First-principles data

| Formula | Space group | Theory | Result | expt. |
|---|---|---|---|---|
| zirconium orthosilicate (ZrSiO₄) | I4₁/amd | PBEsol | elastic constant C44 103.8 GPa; highest zone-centre vibration of the computed cell 999.0 cm⁻¹; Poisson's ratio (Hill average) 0.301; longitudinal speed of sound in a polycrystal 8.760 km/s; transverse speed of sound in a polycrystal 4.678 km/s; elastic Debye temperature 701.1 K | C44 113.3 GPa (zircon), Poisson's ratio 0.25 (zircon, 298 K), longitudinal speed of sound 8.935 km/s (zircon, single crystal, 298 K, Hill average from single-crystal elastic constants, ultrasonic pulse), transverse speed of sound 4.828 km/s (zircon, single crystal, 298 K, Hill average from single-crystal elastic constants, ultrasonic pulse), Debye temperature 725 K (zircon, from elastic constants) |
| As2 B3 Sb1 | I4̄m2 | PET-OMAD-S (machine-learned potential) | elastic constant C44 104.0 GPa; Poisson's ratio (Hill average) 0.204; Vickers hardness (empirical estimate) 13.38 GPa; longitudinal speed of sound in a polycrystal 6.509 km/s; transverse speed of sound in a polycrystal 3.968 km/s; elastic Debye temperature 529.7 K | - |